Computed values

CH2C(O)CHCHC(CC)CC/Ru(10-11) adsorption system by rev-vdW-DF2 -> shortest adsorbate-to-substrate C–Ru bond distance 2.04 angstrom, shortest adsorbate-to-substrate O–Ru bond distance 2.16 angstrom, maximum C-C bond length within the adsorbate 1.49 angstrom, intramolecular C–O bond length of the adsorbed species 1.34 angstrom
monoclinic hafnia in P2_1/c, oxygen-site sulfur, charge -1, spin 1/2, on the O site with 3 Hf at a mean 2.08 Å, about C1 symmetry, nucleus: O with 4 Hf at 2.13 to 2.27 Å, 2.14 Å from the atom with the most spin by PBEsol on HSE06 geometries -> ¹⁷O isotropic hyperfine coupling constant 1.64 MHz, A_dip(¹⁷O) (A∥ = A_iso + 2A_dip) -5.20 MHz, oxygen-17 quadrupole coupling constant (QCC) -0.25 MHz, integrated spin magnetization in the atom's Voronoi volume 0.067 electrons
bare molybdenum(110), reaction C5H7O2* + H2O → Hacac + OH* at a full inhibitor layer of acetylacetone (enol) (bound by Hacac → C5H7O2* + ½ H2; 3.3 per nm²), simulation cell cross-section 1.54 nm² by r2SCAN+rVV10 (remark: the reference surface relaxed to a lower form) -> dTS(H–O) of the bond formed in the reaction 1.33 angstrom, dTS(O–H) of the bond cleaved in the reaction 1.09 angstrom, lower bound on the imaginary frequency of the transition state 256 1/cm
N_O defect in melt-quenched amorphous InGaZnO4 (quench rate: 3 K/ps), O site, original bond lengths Zn–O 1.96 Å, Ga–O 2.02 Å, In–O 2.19 and 2.26 Å by HSE06 (relaxed in HSE06) (remark: a learned potential made the glass; not checked against measurements, and a related check on crystals missed; one site in one model) -> transition level ε(0/1+) measured down from the CBM 0.76 eV, transition level ε(1-/0) measured down from the CBM 1.19 eV, transition level ε(1-/1+) measured from the VBM 1.60 eV, transition level ε(0/1+) measured from the VBM 1.81 eV, transition level ε(1-/0) measured from the VBM 1.39 eV
an isolated pair of neutral Sn and Ir atoms, lowest electronic state found, relative to the separate atoms by scalar-relativistic ωB97M-V (remark: not checked against measurements) -> interaction energy ΔE_int at 0.4 Å 8399.2 eV, interaction energy ΔE_int at 0.45 Å 5832.1 eV, interaction energy ΔE_int at 0.5 Å 4183.6 eV, interaction energy ΔE_int at 0.6 Å 2308.2 eV, interaction energy ΔE_int at 0.7 Å 1325.2 eV, interaction energy ΔE_int at 0.8 Å 780.9 eV
phosphorus-doped oxide (PSG) with 1 P per 8 Si (Si32P4O74 cell), one Cl2 molecule, at the TS, bottleneck of one cell, ring = 9 Si + 9 O, d(bottleneck center–nearest atom) = 1.74 Å in the unperturbed host, guest–host d_min = 2.64 Å for Cl···O by r2SCAN+rVV10 (remark: the glass is a bond-switching model) -> net molecular charge (Bader) 0.00 e, molecular bond length d 1.994 angstrom, largest atomic displacement u_max (glass atoms only) 1.01 angstrom, strain energy E_strain of the host glass 1.17 eV
gaseous FCO⁺, singlet, cation of: fluoroformyl radical by ωB97X-D3(BJ) -> Hirshfeld charge q(C) 0.65 e, Hirshfeld charge q(O) 0.11 e, Hirshfeld charge q(F) 0.23 e
beta-silicon nitride, nitrogen-site antimony, charge -3, spin 1/2, on the N site with 3 Si at a mean 1.74 Å, about C1 symmetry, nucleus: N with 3 Si at 1.71 to 1.82 Å, 4.61 Å from the atom with the most spin by PBEsol on HSE06 geometries (remark: this charge is never the stable one) -> ¹⁴N Fermi contact hyperfine constant 10.4 MHz, axial part b of the ¹⁴N hyperfine interaction (A∥ = a_iso + 2b) 1.03 MHz, e²Qq/h (¹⁴N) -2.14 MHz, integrated spin magnetization in the atom's Voronoi volume 0.027 electrons
W-site Ti in free-standing 2H-WSe2 single layer by HSE06 (remark: the spin is unsure; such sites, shapes and spins missed their lab check) -> net magnetic moment from spin at q = +1 3 Bohr magnetons, net magnetic moment from spin at q = 0 2 Bohr magnetons
Σ13 (320) twin boundary in B20 CoSi by r2SCAN (remark: r2SCAN probably overstates its magnetism) -> maximum interstitial hole radius (hole center to nearest nucleus) 2.06 angstrom
zinc-blende aluminium phosphide in F-43m, aluminum-site tantalum, defect conc. 1E20/cm³, zero charge, 2 unpaired e⁻ by PBEsol (partly with r2SCAN force constants) + T-matrix and Boltzmann transport (remark: the same calculation in r2SCAN missed its lab check; leaves out scattering by the defect's spin or reorientation) -> lattice thermal conductivity reduction at 300 K 61 %, defect contribution to the thermal resistivity at 300 K 19 m K/kW
Ga–P bond cleavage in Ga(OH)2(H2O)-PH2 (a cluster model of GaP) by HBr in aqueous solution, 3 extra explicit H2O, [preassociated etchant] = 1 M, via initial coordination of the entering group to the metal by PBE0-D3(BJ)/SMD//B3LYP-D4 (remark: this method missed its lab check; includes the metal's uptake of water; the metal may hold too few waters) -> G_rel of the reactant complex (RC) at 25 °C, with the infinitely separated reactants set to zero -30.9 kJ mol⁻¹, ΔG‡(TS1) vs. separated reactants (Ga–Br formation, 25 °C) -10.5 kJ mol⁻¹, ΔG of the first intermediate (bond unbroken, new non-aqua ligand on the metal) vs. separated reactants at 25 °C -54.1 kJ mol⁻¹, ΔG(TS2, 3 H transfers) vs. separated reactants at 25 °C 6.6 kJ mol⁻¹, Gibbs energy of the 2nd intermediate with respect to the infinitely separated reactants at 25 °C (bond retained, new group other than water coordinated to the metal) -22.7 kJ mol⁻¹, ΔGPC relative to isolated reactants (T = 25 °C) -41.4 kJ mol⁻¹
bixbyite In2O3 in Ia-3, Bi on In's site, charge +2, on the In site with 6 O at 2.18 Å by r2SCAN -> q_Bader(O) averaged over 6 atoms 2.1 Å from the defect center -1.21 e, q_Bader(In) averaged over 6 atoms 3.4 Å from the defect center 1.93 e, q_Bader(In) averaged over 3 atoms 3.9 Å from the defect center 1.94 e
HNMe2 adsorbed on fluorinated β-Ga2O3(010), with 2.9 terminal F and 8.7 bridging F per nm², intact molecule, surface coverage 0.73 nm^-2 by HSE06-D3//r2SCAN+rVV10 (remark: not checked against measurements; the surface is metastable, as it has a lower form) -> E_slab+ads − E_slab − E_ads,free -2.20 eV
Cl/Si(100)-(2×1) at one Cl per dimer atom, (tert-butyl)phosphine adsorbed, at a gas pressure of 10 Pa, in a 1.18 nm² simulation cell by transition-state theory on HSE06-D3(BJ)//r2SCAN+rVV10 (remark: not checked against measurements) -> log10 of the equilibrium site occupancy (fraction of sites) by the intact molecule at 250 °C, neglecting reactions -9.5
a free-standing (0001) film of 5 cation layers cut from wurtzite (P63mc) ZnO, bare, faces named by its polarization as cut by r2SCAN+rVV10 (remark: not checked against measurements; the film left that phase as it relaxed, and what it became depends on the search; the k-mesh can miss a band edge) -> ionization potential E_vac − E_VBM at the positively polarized surface 5.29 eV, ionization potential of the negatively polarized surface 5.31 eV, depth of the conduction band minimum below the vacuum level of the positive polar face 3.71 eV, electron affinity (negative polarization face) 3.73 eV, calculated E_gap (counting any surface states) 1.6 eV
amorphous phase of In-Ga-Zn-O with 1:1:2 cation stoichiometry, O atom (bonded to 1 In and 3 Zn; 3.71 Å from the defect) at an O vacancy holding one H (charge +1; as H on metal; the missing O was bonded to 1 In and 3 Zn; nearest metals Zn at 1.8 Å, In at 2.1 Å, Zn at 2.3 Å, Zn at 2.5 Å and Zn at 3.6 Å) by r2SCAN (remark: such values missed their lab check; a learned potential made the glass) -> electric quadrupole coupling constant C_Q of the O-17 nucleus 2.86 MHz, EFG asymmetry parameter η 0.32
cobalt disilicide (132) surface, CaF₂ structure, non-reconstructed, cut off-axis from (111), complete Si–Co–Si sandwich atop each terrace, step-edge termination with the third lowest PBEsol energy midway between the Si-rich and Co-rich limits, fewest neighbors on Co (4), 1 fewer Si per edge repeat than bulk and terraces account for by PBEsol (remark: not checked against measurements) -> specific surface energy (chemical potentials midway between the pure elements' limits) 2.3 J/m2
Cu3Au-type TaIr3 by r2SCAN + Boltzmann transport (remark: this method missed its lab check) -> electron mean free path at 295 K, ρλ/ρph 17.8 nm, current-weighted electron MFP at 295 K 21.8 nm
the gas-phase dissociation C2H3F → CHF=CH + H, parent molecule: fluoroethylene by CCSD(T)//ωB97X-D3(BJ) (remark: not checked against measurements) -> bond dissociation energy D_0 4.90 eV
dication [Rh(OH)(H2O)5]²⁺ in water, singlet state, octahedral geometry by ωB97M-V/SMD//B3LYP-D4 with 12 explicit outer waters -> average net IAO charge on all outer waters combined 0.64 e
anatase TiO2 with 4 F for O and 1 Ti vacancy in 16 formula units, lowest arrangement found, stress-free, space group C2 by r2SCAN+rVV10 (remark: not checked against measurements) -> average Ti bond length 1.937 angstrom, smallest nearest-neighbor distance around Ti 1.795 angstrom, effective coordination number of Ti 5.9, maximum Ti displacement from the ideal position 0.11 angstrom, maximum O displacement from the ideal position 0.07 angstrom, maximum F displacement from the ideal position 0.27 angstrom
reaction Ni(iPr-amd)* → Ni(CH3CH(CH3)NC(CH2)NCH(CH3)CH3)* + H* on Ni/Si-terminated NiSi(111), iPr-amd: N,N'-diisopropylacetamidinate by harmonic transition-state theory on RPBE//rev-vdW-DF2 -> log10 k_fwd (s⁻¹) at 200 °C -9.2, log10 k_fwd (s⁻¹) at 300 °C -5.5, log10 k_fwd (s⁻¹) at 400 °C -2.9, log10 of the reverse reaction rate per site in s⁻¹ at unit coverages and 300 °C -2.9
defective rutile TiO2 with 2 Ti substituted by W and 1 additional Ti atom removed in a cell of 8 formula units, lowest arrangement found, stress-free, space group C2/m, the ideal rutile cell's axes a ≤ b, single domain at 0 K and fixed strain by r2SCAN+rVV10 with PBEsol's Born charges and ε∞ (remark: this method missed its lab check; its symmetry isn't settled; undoped rutile TiO2 comes out much too soft) -> effective dielectric constant along the b axis over a ±1 MV/cm field range 93.1, change in polarization along b on applying 1 MV/cm 8.16 μC/cm2, stored energy density at 1 MV/cm along the b axis 3.97 J/cm³
encounter complex of PtCl2(CO)2 and (CH3)3CNH2 in the gas-phase protolysis yielding Pt((CH3)3CNH)Cl(CO)2 and HCl, singlet state by ωB97M-V//ωB97X-D3(BJ) (remark: not checked against measurements) -> enthalpy at 298 K with respect to the infinitely separated reactants -32.1 kJ mol⁻¹
reaction Si2* → 2 Si* on IrAl(110) by non-spin-polarized r2SCAN+rVV10//rev-vdW-DF2 (remark: the same calculation in rev-vdW-DF2 missed its lab check; these minima needn't be the lowest) -> ΔE‡_fwd relative to the local minimum adjoining the TS on the reactant side 0.139 eV, reverse Ea from the product-side minimum next to the TS 0.864 eV
aqueous oxidation of the Si-H bond of Si-H on the dimer of a nine-atom cage cut from Si(100) and capped with H (a cluster model of silicon) by H2O2, 3 extra explicit H2O, [etchant] = 1 M, multistep oxidation pathway by PBE0-D3(BJ)/SMD//B3LYP-D4 (remark: this method missed its lab check) -> G_rel of the reactant complex (RC) at 25 °C, with the infinitely separated reactants set to zero 26.1 kJ mol⁻¹, G(TS1) − ΣG(isolated reactants) at 25 °C (Si–O bond formation and 2 H transfers) 104.0 kJ mol⁻¹, Gibbs energy of the addition intermediate at 25 °C measured from the isolated reactants 99.0 kJ mol⁻¹, Gibbs energy at 25 °C of the 2nd TS (forming bond H–O, breaking bonds Si–H and O–O) minus that of the separated reactants 126.0 kJ mol⁻¹, ΔGPC relative to isolated reactants (T = 25 °C) -383.4 kJ mol⁻¹
cleavage of the Ge-H bond in GeH(GeH3)2-H (Ge cluster model) by aqueous NH2O⁻, 3 extra explicit H2O, [etchant] = 1 M, direct route, no adduct by ωB97M-V/C-PCM//B3LYP-D4 (remark: this method missed its lab check) -> G_rel of the reactant complex (RC) at 25 °C, with the infinitely separated reactants set to zero 38.6 kJ mol⁻¹, ΔG‡ vs. separated reactants (Ge–O formation, Ge–H cleavage, 2 H transfers, 25 °C) 119.1 kJ mol⁻¹, ΔGPC relative to isolated reactants (T = 25 °C) 22.4 kJ mol⁻¹
gas-phase reaction PH2(OiPr) → PH2 + OiPr by CCSD(T)//PBE0-D3(BJ) (remark: not checked against measurements) -> bond dissociation energy at 298 K (as an enthalpy) 336.6 kJ mol⁻¹
amorphous InZnO_x (In/Zn = 1/5), O atom (bonded to 4 Zn; 3.68 Å from the defect) at an O vacancy (charge 0; the missing O was bonded to 1 In and 4 Zn; nearest metals Zn at 1.7 Å, Zn at 1.7 Å, In at 2.3 Å, Zn at 2.3 Å and Zn at 2.4 Å) by r2SCAN (remark: not checked against measurements; a learned potential made the glass; it may ionize in a larger cell; with the core hole its sign may differ) -> initial-state O 1s core-level binding energy shift relative to the O average in the defect-free film -0.33 eV, initial-state O 1s core-level binding energy shift relative to the same atom in the defect-free structure -0.15 eV
the gas-phase dissociative electron attachment e⁻ + AlHI2 → AlI2⁻ + H by B2GP-PLYP-D3(BJ)//ωB97X-D3(BJ) (remark: not checked against measurements) -> thermochemical threshold at 0 K 0.73 eV
clean (100)-oriented TiN surface, reaction [C4H9O3P]H* + HfCl4 → [C4H9O3P]HfCl3* + HCl at a full inhibitor layer of butylphosphonic acid (bound by BuPO3H2 → PC4H10O3* + ½ H2; 5.6 per nm²), simulation cell cross-section 1.78 nm² by rev-vdW-DF2//r2SCAN+rVV10 (remark: not checked against measurements; from a constrained structure, not a true saddle) -> ETS relative to the separated reactants 4.87 eV